Computed values

transition-state theory on optB88-vdW//r²SCAN+rVV10 gives the reaction [C5H13O2Si]* + MoCl5 → Cl* + [C5H13O2Si]MoCl4* at a full inhibitor layer of trimethoxy(propyl)silane (bound by Si(nPr)(OMe)3 + H* → SiC5H13O2* + CH4O; 2.5 per nm²) on OH-terminated amorphous HfO2 (6.7 OH nm⁻²) (surface cell area 1.19 nm², p = 10 Pa) (remark: not checked against measurements; an unconfirmed saddle; one patch of a glass that a learned potential made; with estimated vibrations) a log10 of the rate constant from the adsorbed state in s⁻¹ at 400 °C of 1.1.
transition-state theory on rev-vdW-DF2//r²SCAN+rVV10 predicts that the reaction [C4H9O3P]H* + Hf(MeCp)2Me(OMe) → [C4H9O3P]Hf(MeCp)2(OMe)* + CH4 (Hf(MeCp)2Me(OMe) = methoxo(methyl)bis(methylcyclopentadienyl)hafnium) at a full inhibitor layer of butylphosphonic acid (bound by BuPO3H2 + OH* → PC4H10O3* + H2O; 3.4 per nm²) on OH-terminated amorphous SiO2 (4.1 OH nm⁻²) (surface cell area 1.45 nm², p = 10 Pa) (remark: not checked against measurements; from a constrained structure, not a true saddle; one patch of a glass that a learned potential made; the slab has a lower form; the top may be a constrained point on the way into the layer; with estimated vibrations) has a log10 of the rate constant from the adsorbed state in s⁻¹ at 250 °C of -2.9 and a lg of the reactive collision probability at the surface at 250 °C of -14.6.
transition-state theory on optB88-vdW//r²SCAN+rVV10 gives the reaction MoO2Cl2 → MoO2Cl* + Cl* at a full inhibitor layer of aniline (bound by aniline → C6H6N* + ½ H2; 3.7 per nm²) on clean (110) surface of copper (surface cell area 1.08 nm², p = 10 Pa) (remark: not checked against measurements; an inhibitor lifts off the surface, over an unknown barrier; from a constrained structure, not a true saddle; includes a rearrangement of the surface; the inhibitors move aside, over an unknown barrier; the top may be a constrained point on the way into the layer; with estimated vibrations) a log10 of the rate constant from the adsorbed state in s⁻¹ at 400 °C of -0.6.
transition-state theory on optB88-vdW//r²SCAN+rVV10 gives the reaction [C4H9S]* + SiH3(NiPr2) → NiPr2* + [C4H9S]SiH3 (SiH3(NiPr2) = (diisopropylamino)silane) at a full inhibitor layer of butanethiol (bound by BuSH → C4H9S* + ½ H2; 6.1 per nm²), less one molecule per cell, on clean (110) surface of tungsten (surface cell area 1.48 nm², p = 10 Pa) (remark: not checked against measurements; from a constrained structure, not a true saddle; the reference layer relaxed to a lower form; with estimated vibrations) a log10 of the rate constant from the adsorbed state in s⁻¹ at 250 °C of -19.6.
transition-state theory on rev-vdW-DF2//r²SCAN+rVV10 gives the reaction [C6H6N]* + TiI4 → I* + [C6H6N]TiI3* at a full inhibitor layer of aniline (bound by aniline → C6H6N* + ½ H2; 4.5 per nm²), less one molecule per cell, on bare (100) face of TiN (surface cell area 1.78 nm², p = 10 Pa) (remark: not checked against measurements; its electronic state is in doubt; with estimated vibrations) a log10 of the rate constant from the adsorbed state in s⁻¹ at 400 °C of 5.2.
transition-state theory on rev-vdW-DF2//r²SCAN+rVV10 gives the reaction Rh(acac)3 → Rh(acac)2* + acac* (Rh(acac)3 = tris(acetylacetonato)rhodium) on clean (0001) surface of ruthenium (surface cell area 1.57 nm², p = 10 Pa) (remark: this method missed its lab check on sticking probabilities; crowded by its periodic images; from a constrained structure, not a true saddle; the adsorbed molecule has a nearly broken bond; with estimated vibrations) a log10 of the rate constant from the adsorbed state in s⁻¹ at 250 °C of 4.3.